Calculated properties

Ca2CuGa (P21/m)
functional: r²SCAN+rVV10
calculated density: 3.57 g/cm³
E_hull (compound itself excluded from the hull): 38 meV per atom
energy of cohesion: 3.19 eV per atom
electronic density of states at the Fermi level N(EF): 0.51 per eV per atom

AlCoSc (#38)
functional: r2SCAN meta-GGA
calculated density: 4.66 g/cm³
E_hull (compound itself excluded from the hull): 30 meV per atom
energy of cohesion: 4.55 eV per atom
electronic density of states at the Fermi level N(EF): 0.63 per eV per atom

L12 CrPt3 (Pm-3m)
functional: r2SCAN meta-GGA
calculated density: 17.85 g/cm³
E_hull (compound itself excluded from the hull): -9 meV per atom
energy of cohesion: 5.47 eV per atom
electronic density of states at the Fermi level N(EF): 1.25 per eV per atom

Bi2MnTe4 (#166)
functional: rev-vdW-DF2
calculated density: 7.38 g/cm³
E_hull (compound itself excluded from the hull): 38 meV per atom

BN2Zr4 (#63)
functional: r²SCAN+rVV10
calculated density: 6.76 g/cm³
E_hull (compound itself excluded from the hull): 55 meV per atom
energy of cohesion: 7.08 eV per atom
electronic density of states at the Fermi level N(EF): 0.31 per eV per atom

Mg18Zn8FeO27 (C2/m)
functional: r2SCAN meta-GGA
calculated density: 4.71 g/cm³
E_hull (compound itself excluded from the hull): 42 meV per atom
energy of cohesion: 4.77 eV per atom

Ag24F8S7Se (#146)
functional: r2SCAN meta-GGA
calculated density: 7.04 g/cm³
E_hull (compound itself excluded from the hull): -2 meV per atom
energy of cohesion: 3.04 eV per atom

B2C4Ca (#38)
functional: r²SCAN+rVV10
calculated density: 2.31 g/cm³
E_hull (compound itself excluded from the hull): -2 meV per atom
energy of cohesion: 6.84 eV per atom

InSc2Te4 (#63)
functional: r²SCAN+rVV10
calculated density: 5.79 g/cm³
E_hull (compound itself excluded from the hull): 85 meV per atom
energy of cohesion: 4.08 eV per atom
electronic density of states at the Fermi level N(EF): 0.18 per eV per atom

cubic GeTe
functional: r²SCAN+rVV10
calculated density: 6.33 g/cm³
E_hull (compound itself excluded from the hull): 49 meV per atom
energy of cohesion: 3.30 eV per atom
experimental value: density = 6.14 g/cm³ (halite); GeTe (R3m): cohesive energy = 589 kJ/mol, or 3.05 eV per atom (heats of formation)

Ca2Pt3Si5 (Ibam)
functional: r2SCAN meta-GGA
calculated density: 7.78 g/cm³
E_hull (compound itself excluded from the hull): -31 meV per atom
energy of cohesion: 5.34 eV per atom
electronic density of states at the Fermi level N(EF): 0.27 per eV per atom

Pt3Sb4Te2 (#157)
functional: r²SCAN+rVV10
calculated density: 10.19 g/cm³
E_hull (compound itself excluded from the hull): 116 meV per atom
energy of cohesion: 4.22 eV per atom
electronic density of states at the Fermi level N(EF): 0.38 per eV per atom

CuGe2Li2 (#166)
functional: r2SCAN meta-GGA
calculated density: 5.15 g/cm³
E_hull (compound itself excluded from the hull): 163 meV per atom
energy of cohesion: 3.09 eV per atom
electronic density of states at the Fermi level N(EF): 0.23 per eV per atom

iseite (Mn2Mo3O8)
functional: r²SCAN+U
calculated density: 5.82 g/cm³
E_hull (compound itself excluded from the hull): 72 meV per atom
experimental value: density = 5.75 g/cm³ (pycnometry)

infinite-layer CuO2Sr
functional: r²SCAN+U
calculated density: 5.76 g/cm³
E_hull (compound itself excluded from the hull): 11 meV per atom
experimental value: CuO2Sr (Cmcm): density = 5.32 g/cm³ (single crystal, X-ray density)

O32Pb7Ti9 (#42), spin-unpolarized
functional: HSE06 hybrid DFT
calculated density: 6.99 g/cm³